DFT results

Formula, System, Theory, Remark, "Reaction energy per molecule (from the uncoated surface and the gas, negative if favourable) [eV]"
bare Cu(111), "ordered monolayer of the carboxylic acid C13H10O2 (R-COOH → RCOO* + ½ H2, R = biphenyl-4-yl), 4.55 molecules per nm², 2 per cell", optB88-vdW on rev-vdW-DF2 geometries, not checked against measurements, -1.66